Simulation summary

| Crystal | Symmetry | System | Method | Calculated band gap [eV] |
|---|---|---|---|---|
| Li2GaAlO4 | C2/m, monoclinic | - | PBE+D3(BJ) | 4.8 |
| TaNbS3Se | P3m1, trigonal | - | rev-vdW-DF2 | 0.0 |
| MgNiTi2O6 | R3, rhombohedral | - | hybrid DFT (HSE06) | 4.3 |
| CaAu2In | Fm-3m, cubic | - | DFT (PBE) | 0.0 |
| ordered In0.25Al0.75As | Amm2, orthorhombic | - | PBEsol0 | 2.4 |
| CrGa4 | C2/m | +2% biaxial strain in the (001) plane | DFT (r2SCAN) | 0.0 |
| ordered InP0.5As0.5 | P-4m2, tetragonal | under +3% shear between [110] and [001] | r2SCAN+rVV10 | 0.5 |
| SnSSe | - | sheet, +3% biaxial strain in its plane | revPBE | 1.1 |